[r²SCAN] zinc-blende AlAs (F-43m), Se_As, charge +1, atom: As with 4 Al at 2.44 to 2.47 Å, 4.0 Å from the defect: As Bader charge q (ground state) = -1.99 e, defect-induced change in the Bader charge on arsenic = 0.00 e
[RPBE on r2SCAN geometries] TaC (Fm-3m), niobium interstitial migration (remark: not checked against measurements): migration barrier in all three dimensions = 0.39 eV, solution energy at the highest saddle point, relative to bulk Nb = 11.81 eV
[r²SCAN] Ru (P63/mmc), self-supporting film (orientation (11-20), thickness 0.68 nm), 5 atomic layers, with 5 N atoms/nm² adsorbed in an ordered layer on the top face, 300 K, current along [1-100] (remark: not checked against measurements; magnetic here, unlike the bulk, perhaps spuriously; functionals differ widely on its moments): ballistic conductance divided by width (Gb/W) = 5.85 G₀/nm, ballistic conductance per unit area = 0.669 ×10¹⁵ S/m², ballistic G/A as a fraction of the bulk value = 0.476, CRTA conductivity divided by the bulk value at identical τ = 0.143, majority-spin ballistic conductance fraction G_maj/(G_maj + G_min) = 53 %, ballistic conductance normalised by that of the bare film for the same transport direction = 0.964
[DD-RSH-CAM] Al3InAs4 (P-43m), Fe_Al, an ordered alloy (remark: this method missed its lab check): highest stable charge state = 0.00 e, minimum stable charge state = -1 e
[r²SCAN] amorphous In-Ga-Zn oxide (In:Ga:Zn = 2:1:1), O atom (bonded to 4 In at 2.07 to 2.33 Å), defect-free, quenched sample 8 (remark: such values missed their lab check; a learned potential made the glass; the sign means little, as η is near 1): ¹⁷O quadrupolar coupling constant C_Q = -1.20 MHz, asymmetry ηQ of the quadrupole coupling tensor = 0.95
[LAK with a full core hole on r2SCAN geometries] non-crystalline In-Zn oxide of metal composition In:Zn = 1:1, O atom (of a hydroxyl; neighbours In at 2.13 Å (which has 6 O), In at 2.24 Å (6 O); H at 0.975 Å; 0.98 Å from the defect) at interstitial H (charge +1; as a hydroxyl; nearest metals In at 2.6 Å, In at 2.6 Å, In at 2.8 Å, Zn at 2.9 Å and Zn at 3.1 Å), 1 eV broadening, energy scale calibrated to ZnO's measured peak (remark: not checked against measurements; a learned potential made the glass): absorption cross-section at the only O K-edge peak = 1.24 Mb
[PBEsol with a finer k-mesh on r2SCAN+rVV10 geometries] a shorted capacitor of tetragonal (P42/nmc) HfO2 (100) between O-ended RuO2(100) electrodes, 8 cation planes thick, clamped to the polar phase's lattice, pseudocubic indices, fourfold axis in the plane along the polar phase's long axis, rutile RuO2 strained to fit the film, abrupt single-domain model (remark: the same calculation in HSE06 missed its lab check; the film's middle turned polar; an electrode reconstructed): conduction band offset from the electrode Fermi level, mean of both interfaces = 2.63 eV, EF − E_VBM (mean of both interfaces) = 1.71 eV
[r2SCAN+rVV10] bare β-Si3N4(0001), reaction SiH3* → SiH2* + H* (further dissociation; following SiH3(NiPr2) → SiH3* + NiPr2*; the grafted Si is bonded to one N of the surface), 1.50 nm² cell (remark: charges from the smooth valence density): Bader charge QB (reacting N, TS) = -2.11 e, Bader charge QB (reacting Si, TS) = 2.63 e, Bader charge QB (reacting H, TS) = -0.71 e